DFT results

Compound; Space group; Case; Functional; Remark; Result
anatase O₂Ti; I4₁/amd; cobalt in an interstitial position; r2SCAN with HSE06 band edges; "a lower state may be missing; a further charge may be stable"; "maximum stable charge state 5 e; lowest stable net charge 0.00 e"
α-PbO₂-type TiO₂ with 2 Al substituted for Ti and 1 O vacancy per 8 formula units; -; most stable of the configurations tested, unstressed; DFT-PBEsol; "the same calculation in r2SCAN+rVV10 missed its lab check; a lower form of the rutile cell exists; a lower form of the α-PbO2-type cell exists; these methods wrongly put other TiO2 phases below rutile; the α-PbO2-type cell's phonons weren't tested"; E_rel (rutile reference) 17.4 meV per formula unit